Simulation summary

rev-vdW-DF2 gives LiSbS2 (space group Cm) a density of 3.81 g/cc, a formation energy with respect to competing phases of 15 meV per atom and a Fermi-level density of states of 0.00 per eV per atom. DFT-PBE gives Th7Co3 (space group P63mc) a density of 11.74 g/cc, a formation energy with respect to competing phases of -11 meV per atom, a cohesive energy of 6.16 eV/atom and a Fermi-level density of states of 1.19 per eV per atom. r2SCAN+U gives Li2FeO3 (space group No. 144) a density of 3.90 g/cc and a formation energy with respect to competing phases of 17 meV per atom. DFT-r2SCAN gives Ba2MnFeO5 (space group No. 28) a density of 6.04 g/cc and a cohesive energy of 5.32 eV/atom.